B2GP-PLYP-D3(BJ)//ωB97X-D3(BJ) run on the gas-phase dissociative electron attachment e⁻ + GaMe2(vinyl) → GaMe2 + C2H3⁻ (remark: not checked against measurements) finished: thermodynamic threshold energy at 0 K = 3.03 eV
r2SCAN-D4//ωB97X-D3(BJ) run on the gas-phase dissociative ionization e⁻ + FeCp(CO)2 → Fe(CO)2⁺ + Cp + 2 e⁻ (remark: not checked against measurements) finished: thermodynamic threshold energy at 0 K = 11.10 eV